Crystal & Space group & System & Functional & Remark & Largest spin moment on one atom [μB] & observed \\
\hline
ordered Ta$_{0.5}$Nb$_{0.5}$Co$_{2}$ & F-43m, #216 & - & PBE & doubtful & 0.000 & - \\
A-type Gd$_{2}$O$_{3}$ & - & under uniaxial strain of +1.6% in the [0001] direction & r2SCAN & - & 6.753 & - \\
TiHf2TaO8 & P2 & - & PBEsol & - & 0.606 & - \\
β-MnAu & - & (111) in-plane biaxial strain of -1.5% & AM05 & doubtful: differences from other cells or methods may come from unequal k-meshes, smearings or other settings & 3.846 & unstrained MnAu (phase not stated): ordered moment = 4.6 μB (for Mn, neutron diffraction) \\
Al2RuFeO6 & R3 & - & PBEsol & doubtful & 3.419 & - \\
Mg$_{3}$MnGe$_{2}$O$_{8}$ & P2$_{1}$/c, #14 & - & r2SCAN & - & 4.540 & - \\
FeCoF$_{4}$ & Cmmm, #65 & - & PBEsol+U & - & 3.428 & - \\
V$_{4}$Mn$_{3}$AgO$_{12}$ & C2/m, #12 & - & PBE+U & - & 4.060 & - \\
Cs$_{2}$MnSe$_{2}$ & Ibam, #72 & - & r2SCAN & - & 4.383 & - \\
MnNiF$_{4}$ & Cmmm, #65 & under uniaxial strain of -2.4% in the [100] direction & PW91+U & - & 4.438 & - \\
La$_{3}$Ga$_{5}$VO$_{14}$ & P321, #150 & - & PBE+U & - & 1.020 & - \\
NaCoVF$_{6}$ & P321, #150 & - & PBE+U & - & 2.810 & - \\
CuZnFeF$_{6}$ & P4$_{2}$nm, #102 & - & r2SCAN & - & 3.940 & - \\
NaCrSe$_{2}$ & R-3m, #166 & [0001], [1-100] shear strain component = +1.5% & SCAN & - & 3.069 & unstrained NaCrSe2 (R-3m): ordered moment = 2.3 μB (for Cr, neutron diffraction) \\
LiInFe$_{4}$O$_{8}$ & F-43m, #216 & - & rSCAN & not the ground state; doubtful & 4.134 & - \\
Li$_{2}$CdFeF$_{7}$ & Ima2, #46 & - & r2SCAN & - & 4.290 & - \\